Computed values

CoCu2Ti (Pmmm), uniaxial [100] strain of +0.75% by WC => magnetization M 0.09 μB/atom
Al4CoMnNi4 (P4mm) by LDA => magnetization M 0.43 μB/atom
CCo4Mn4N (P4/mmm) by PBEsol => magnetization M 1.40 μB/atom
ordered NiCl1.5Br0.5 (C2/m) by r²SCAN => magnetization M 0.67 μB/atom
CrLiO4Sb (P4322) by PBE+U => magnetization M 0.00 μB/atom
Li3Ni3O8V (R-3m) by PBE+U => magnetization M 0.27 μB/atom
Co5CuNi2 (P3m1) by PBE => magnetization M 1.17 μB/atom
calcium ruthenium trioxide (CaRuO3) (Pnma), uniaxial [100] strain of -0.8% by PBEsol => magnetization M 0.23 μB/atom